neutral hydrolysis of the Hf–N bond of Hf(OH)$_{3}$-NH$_{2}$ (a model cluster for the oxidized hafnium nitride surface) in water, hydrolyzed in pure water, 3 more waters included explicitly by ωB97M-V/C-PCM//B3LYP-D4 (remark: this method missed its lab check; the metal has fewer neighbors than in many solids, so may react far more easily than its film; the metal may hold too few waters; ωB97M-V's barriers on metals are below measured ones) => Gibbs free energy of activation ΔG‡ at 25 °C for the greatest climb from the reactants or any previously reached minimum 62.0 kJ mol⁻¹, log10(k$_{Eyring}$/s⁻¹) per bond at 25 °C in pure water 1.9